Calculated properties

r²SCAN gives orthorhombic NaPbSc (Pnma, orthorhombic) a density of 5.39 g/cm³, an energy above competing phases of 95 meV/atom and a cohesive energy of 2.98 eV/atom.

PBEsol against the same mixture gives Na2Mn3Cl8 (R-3m) (compare: mixture) an energy in PBEsol above the mixture of its competing phases of 3 meV per atom.

r²SCAN+rVV10 gives orthorhombic yttrium(III) telluride (Pnma, orthorhombic) a calculated band gap of 0.58 eV.

r²SCAN+rVV10 gives tetragonal AlBr<sub>5</sub>Cs<sub>2</sub> (I4/mcm, tetragonal) a density of 3.30 g/cm³, an energy above competing phases of 95 meV/atom and a cohesive energy of 3.23 eV/atom.

r²SCAN gives orthorhombic Cr<sub>2</sub>IrSi<sub>2</sub>V<sub>3</sub> (Pmm2, orthorhombic) (non-spin-polarized) a formation energy of -0.45 eV/atom.

r²SCAN+rVV10 predicts that Gd2PdO4 (I4/mmm) has a density of 8.73 g/cm³, an energy above competing phases of 77 meV/atom, a cohesive energy of 6.32 eV/atom and a states at Fermi level of 0.25 per eV per atom.

GGA-PBE gives orthorhombic Al<sub>2</sub>O<sub>6</sub>ScY (Pmc2<sub>1</sub>, orthorhombic) a magnetic moment of 0.00 μB/atom.

r²SCAN gives tetragonal CoGa<sub>4</sub>Li<sub>2</sub> (P4/mmm, tetragonal) a density of 5.61 g/cm³, a cohesive energy of 2.95 eV/atom and a states at Fermi level of 0.42 per eV per atom.